{"compound": "theta-Al2O3", "system": "nearest-neighbor N_O–Ga_Al pair, most favourable atomic arrangement for each defect charge", "method": "r²SCAN", "remark": "not checked against measurements", "transition level above valence band (+1/0) [eV]": 0.28, "pressure coefficient of the transition level's height above the valence band (+1/0) [meV/GPa]": -8, "pressure coefficient of the transition level's depth below the conduction band (+1/0) [meV/GPa]": 53}
{"compound": "2-atom molybdenum nucleus on the surface of monolayer MoTe2", "system": "energetically best mounded or standing shape", "method": "r2SCAN+rVV10", "remark": "the cluster lies on the sheet's other side", "shortest Mo-Mo distance within the cluster [Å]": 2.59, "shortest distance to a surface Mo atom [Å]": 2.49, "net Bader charge on the cluster [e]": 0.93, "net Hirshfeld spin moment on the cluster [μB]": 2.1, "adhesion energy against the free cluster frozen in this shape (positive if bound) [eV]": 2.64}
{"compound": "amorphous SiO2 with 4.1 OH/nm²", "system": "band of the umbrella of CH3 bonded to C (mixed with the wag of CH2 bonded to C and N; one mode per cell) at the reacting site after the step O-H* + (O)2Hf(NEtMe)2* → (O)3Hf(NEtMe)* + HNEtMe (earlier: Hf(NEtMe)4 binds at O-H and loses NEtMe as HNEtMe, then the grafted group loses NEtMe as HNEtMe to another O-H), 1.5 nm² surface cell", "method": "GGA-PBEsol", "remark": "not checked against measurements; one small patch, and a learned potential made the glass; the product may have lower forms", "infrared intensity (per cell, field normal to the surface) [km/mol]": 12}
{"compound": "SiBCN glass (H atomic fraction 8%, model stoichiometry Si28B24N54C8H10)", "system": "reaction Si-N + HBr → Si-Br + H-N of one molecule with one Si-N bond, at one 1.67 Å bond picked as typical, with the attacked Si bonded to 3 N and 1 C, and the leaving N to 3 Si at angles of 124° and 140° to the bond, before the molecule comes", "method": "r2SCAN+rVV10", "remark": "the glass is a bond-switching model", "Bader charge of the attacked Si [e]": 2.98, "Bader charge of the leaving N [e]": -2.33}
{"compound": "elementary step *H2O2 → *OOH + *H on Ir(111) in the presence of 1.9 adsorbed MeCp per nm²", "system": "supercell area of 1.61 nm²", "method": "harmonic transition-state theory on rev-vdW-DF2", "remark": "this method missed its lab check on clean surfaces' barriers; any barrier to entering the layer is left out", "log10 of the reaction probability per collision from the gas (300 °C, if the layer doesn't block it)": -0.2}
{"compound": "a shorted capacitor of wurtzite Ga0.67Sc0.33N (0001) between N-ended ZrN(111) electrodes", "system": "8 cation planes thick, ordered alloy with zigzag chains of the rarer cation, rock-salt ZrN strained to fit the film, abrupt single-domain model", "method": "r2SCAN+rVV10", "remark": "this method missed its lab check; an electrode reconstructed; includes any change in the interface's bonding", "change in the electron barrier on polarization switching (pointing away from the electrode minus toward it) [eV]": 1.54, "effective screening length [Å]": 0.066}
{"compound": "gaseous Ga(iPr)2", "system": "name: diisopropylgallium", "method": "G0W0@ωB97X-D3(BJ)//ωB97X-D3(BJ)", "remark": "not checked against measurements", "binding energy of occupied level 1 (counted from the highest, with levels of like energy grouped) [eV]": 6.8, "binding energy of occupied level 2 (counted from the highest, with levels of like energy grouped) [eV]": 8.4, "binding energy of occupied level 3 (counted from the highest, with levels of like energy grouped) [eV]": 8.9, "binding energy of occupied level 4 (counted from the highest, with levels of like energy grouped) [eV]": 11.4, "binding energy of occupied level 5 (counted from the highest, with levels of like energy grouped) [eV]": 12.0, "binding energy of occupied level 6 (counted from the highest, with levels of like energy grouped) [eV]": 12.1}
{"compound": "a-In–Ga–Zn–O with cation ratio In:Ga:Zn = 3:2:1", "system": "O atom (bonded to 3 In and 1 Zn; 3.37 Å from the defect) at an O vacancy (charge 0; the missing O was bonded to 1 Ga and 3 Zn; nearest metals Zn at 1.6 Å, Ga at 1.7 Å, Zn at 2.3 Å, Zn at 2.5 Å and In at 3.2 Å)", "method": "r²SCAN", "remark": "not checked against measurements; a learned potential made the glass; with the core hole its sign may differ", "initial-state O 1s binding-energy shift (relative to its element's mean in the defect-free film) [eV]": -0.21, "initial-state O 1s binding-energy shift (relative to the same atom without the defect) [eV]": -0.03}
{"compound": "hydrolytic cleavage of Si(CH3)(OH)2-OH (model cluster for low-k SiOCH) at its Si–O bond with the aid of H3PO4 in aqueous medium", "system": "plus 3 explicit H2O, etchant conc. 1 M, proceeding directly with no adduct on a path other than the lowest found", "method": "r2SCAN-D4/SMD//B3LYP-D4", "remark": "this method missed its lab check", "Gibbs energy barrier at 25 °C (largest rise from the reactants or any minimum reached first) [kJ/mol]": 79.3}
{"compound": "the reaction CH3CHNCH3* → CH3CNCH3* + H* on Ni/Si-terminated NiSi(010) (axes b < a < c)", "method": "r2SCAN+rVV10//rev-vdW-DF2", "remark": "the same calculation in rev-vdW-DF2 missed its lab check", "activation barrier from the adsorbed reactant [eV]": 0.79, "energy of the transition state relative to the gas-phase reactant [eV]": -1.82}
{"compound": "β-Si3N4(0001) with 6.0 NH2 and 6.0 NH per nm²", "system": "band of the N-H stretch of hydrogen-bonded NH bonded to two Si (one mode per cell) at the reacting site after the step N-H* + HfI4 → N-HfI3* + HI, 1.5 nm² cell", "method": "rev-vdW-DF2", "remark": "the product may have lower forms", "mean length of the stretching bonds [Å]": 1.047}
{"compound": "a-In-Zn-O (cation ratio In:Zn = 1:2)", "system": "O atom (bonded to 2 In and 2 Zn; 3.60 Å from the defect) at interstitial H (charge +1; as a hydroxyl; nearest metals Zn at 2.3 Å, Zn at 2.4 Å, In at 2.5 Å, Zn at 2.5 Å and Zn at 2.6 Å)", "method": "r²SCAN", "remark": "not checked against measurements; a learned potential made the glass; without the cell's charged background, about 0.2 eV higher per unit of positive charge; with the core hole its sign may differ", "initial-state O 1s binding-energy shift (relative to its element's mean in the defect-free film) [eV]": -0.12, "initial-state O 1s binding-energy shift (relative to the same atom without the defect) [eV]": -0.14}
{"compound": "wurtzite AlN", "space_group": "P63mc", "system": "interstitial O, net spin 1 μB at charge -1 and 0 μB at charge -2, in a metastable form at charge -2", "method": "HISS", "remark": "one charge is never the lowest (negative U); this method missed its lab check", "transition level above valence band (-1/-2) [eV]": 3.50, "transition level below conduction band (-1/-2) [eV]": 3.12}
{"compound": "a-Ga-Zn-O (cation ratio Ga:Zn = 1:2)", "system": "O atom (bonded to 1 Ga and 3 Zn; 3.74 Å from the defect) at interstitial H (charge -1; as H on metal; nearest metals Zn at 1.6 Å, Zn at 1.8 Å, Ga at 3.2 Å, Ga at 3.4 Å and Zn at 3.5 Å)", "method": "HSE06 on r2SCAN geometries", "remark": "such values missed their lab check; a learned potential made the glass; usually not the lowest form at this charge; includes a lasting rearrangement of the glass", "quadrupole coupling C_Q of ¹⁷O [MHz]": -1.99}
{"compound": "MgO (magnesium oxide)", "system": "Ag_Mg center, charge +2, spin 1/2, about D4h symmetry, nucleus: O with 1 Ag at 2.02 Å and 5 Mg at 2.15 to 2.27 Å, 2.02 Å from the atom with the most spin, mean of 4 alike", "method": "DD-PBE0 on HSE06 geometries", "isotropic ¹⁷O hyperfine coupling a [MHz]": -9.61, "axial ¹⁷O hyperfine coupling b (A∥ = a + 2b) [MHz]": -7.27, "quadrupole coupling eQVzz/h of ¹⁷O [MHz]": -8.86, "net spin on the atom (in its Voronoi cell) [electrons]": 0.037}
{"compound": "hydroxylated monoclinic ZrO2(-111) at a bridging-OH density of 4.5 nm⁻²", "system": "ordered monolayer of the aminosilane C16H37NSi (O-H* + R-SiMe2(NMe2) → O-SiMe2R* + HNMe2, R = dodecyl), 1-molecule cell, 2.25 molecules/nm²", "method": "BEEF-vdW on rev-vdW-DF2 geometries", "remark": "this kind of calculation missed its lab check; such changes were mostly too negative; includes a rearrangement of the surface", "change in work function on coating (the step in the vacuum level, with no band bending) [eV]": 0.16}
{"compound": "Si(111) whose top-layer Si atoms each carry one Cl", "system": "etch step F(g) → F (on the site's own Si), with none of the surface's bonds parted (the first reaction of F• near the Si-Si back bond of (*Si)3SiCl), 1.15 nm² supercell", "method": "r2SCAN+rVV10", "remark": "this method missed its lab check on barriers; another bond may react more easily; its electronic state is in doubt; semilocal DFT tends to lower or remove radicals' barriers; the etchant has already bound at the start; the saddle covers only part of the step; the saddle may be that of another motion", "reverse barrier [eV]": 0.39}
{"compound": "amorphous form of InGaZnO4", "system": "In atom (neighbours O at 2.10, 2.10, 2.16, 2.17, 2.21 and 2.45 Å; nearest metal Ga at 3.06 Å; 5.3 Å from the defect) at an O vacancy with one H 4.1 Å away (charge 0; as H on metal; the missing O was bonded to 2 In, 1 Ga and 1 Zn; the metals nearest to the vacant site are In at 1.9 Å, In at 2.1 Å, Zn at 2.2 Å, Ga at 3.3 Å and Ga at 3.4 Å)", "method": "HSE06 on r2SCAN geometries", "remark": "not checked against measurements; a learned potential made the glass; it may ionize in a larger cell; this method's Ga and In couplings were 30 to 70% too small in two measured radicals; the isotropic part lacks core polarization; this form is never the stable one in HSE06", "isotropic ¹¹⁵In hyperfine coupling [MHz]": 110, "principal ¹¹⁵In hyperfine value (smallest in size) [MHz]": 108, "principal ¹¹⁵In hyperfine value (middle in size) [MHz]": 108, "principal ¹¹⁵In hyperfine value (largest in size) [MHz]": 113}
{"compound": "α-quartz GeO2", "system": "nearest-neighbor H_i–Hf_Ge pair, charge +1, C1 symmetry, local vibrational mode: the highest of 3, mainly a stretch of O-H", "method": "r²SCAN", "remark": "rough, as the stretch pulls hard on its neighbours", "isotope shift of the harmonic wavenumber (D in place of the defect's H) [cm-1]": -767.6, "harmonic H/D wavenumber ratio (D in place of the defect's H)": 1.368, "isotope shift of the harmonic wavenumber (¹⁸O in place of ¹⁶O at an O 1.01 Å from the defect's H) [cm-1]": -10.3}
{"compound": "4H-SiC", "system": "nearest-neighbor F_C–C_Si pair, 4H polytype, charge +2, Cs symmetry, local vibrational mode: the 2nd highest of 3, mostly of atoms other than the defect's C and F, in a phonon gap", "method": "r²SCAN", "share of the mode's kinetic energy (on a C 1.57 Å from the defect's C, the highest in share of 3 such)": 0.23, "share of the mode's kinetic energy (on a nearby C, the higher in share of 2 such)": 0.21, "share of the mode's kinetic energy (on a C 1.57 Å from the defect's C, the 2nd highest in share of 3 such)": 0.13, "share of the mode's kinetic energy (on a nearby C, the lower in share of 2 such)": 0.09, "share of the mode's kinetic energy (on a C 1.57 Å from the defect's C, the 3rd highest in share of 3 such)": 0.02}
{"compound": "single W adatom at a triangular-microfacet step edge (B step) on the (0001) face of Ru", "method": "GGA-PBEsol", "remark": "the same calculation in r2SCAN+rVV10 missed its lab check on barriers; the adatom is metastable, as it's lower once it enters or rearranges the surface", "hopping barrier on the upper terrace [eV]": 0.621, "hopping barrier along the step's foot [eV]": 0.870, "barrier for descending the step by a hop, from its upper edge [eV]": 1.218, "Ehrlich-Schwoebel barrier by a hop (descent saddle less terrace saddle) [eV]": 0.793, "barrier for descending the step by exchange, from its upper edge [eV]": 0.522, "Ehrlich-Schwoebel barrier by exchange (descent saddle less terrace saddle) [eV]": 0.097}
{"compound": "BAs", "space_group": "F-43m", "system": "under a constant hydrostatic pressure of 4 GPa, in tension along [111], other stresses relaxed, stress and strain counted from the hydrostatic state", "method": "r²SCAN", "transverse strain (perpendicular to the load and to [1-10], at 1% tensile strain) [%]": -0.1, "transverse strain (perpendicular to the load and to [1-10], at 2.5% tensile strain) [%]": -0.3, "transverse strain (perpendicular to the load and to [1-10], at 5% tensile strain) [%]": -0.4, "transverse strain (perpendicular to the load and to [1-10], at 7.5% tensile strain) [%]": -0.6, "transverse strain (perpendicular to the load and to [1-10], at 10% tensile strain) [%]": -0.7, "transverse strain (perpendicular to the load and to [1-10], at 12.5% tensile strain) [%]": -0.8}
{"compound": "elementary step CH2C* + * → CH2* + C* on Rh(100)", "method": "RPBE//rev-vdW-DF2", "remark": "further bonds break past the saddle", "activation barrier from the adsorbed reactant [eV]": 1.21}
{"compound": "Ni", "space_group": "Fm-3m", "system": "S–vacancy complex, ferromagnetic, S with 12 Ni neighbors, vacancy formation included, S referenced to gas-phase S2", "method": "RPBE", "remark": "not checked against measurements", "solution energy (without zero-point energy) [eV]": 0.16, "solution energy (with zero-point energy) [eV]": 0.16}